When Rb2KCu2Cl7 in I4/mmm is calculated with r²SCAN+U+rVV10, the main component Vzz of the EFG tensor at Rb is -0.39 ×10²¹ V/m², the EFG asymmetry parameter η at the Rb site is 0.00, the magnitude of e²qQ/h at the Rb site is 1.27 MHz, the highest-frequency Rb NQR line is 0.636 MHz, the main component Vzz of the EFG tensor at K is -0.03 ×10²¹ V/m² and the main component Vzz of the EFG tensor at Cu is 9.46 ×10²¹ V/m². We ran r²SCAN+rVV10 on C6H4HgN4S2 in C2/c, monoclinic and found that its main component Vzz of the EFG tensor at S is 19.8 ×10²¹ V/m², its EFG asymmetry parameter η at the S site is 0.70, its magnitude of e²qQ/h at the S site is 33.3 MHz and its highest-frequency S NQR line is 17.9 MHz.